a-Zr$_{0.53}$Mg$_{0.47}$O$_{0.612}$N$_{0.612}$ by r2SCAN+rVV10 (remark: a learned potential made the glass) → density 4.406 g/cm³, Young's modulus 119 GPa, mean coordination of the cations 4.90, mean bond length 2.104 Å, formation energy -2.29 eV/atom
amorphous Al44Hf24La21Y11 oxide by r2SCAN with HSE06's shift (remark: a learned potential made the glass) → computed Tauc gap 5.86 eV, refractive index at 633 nm 1.911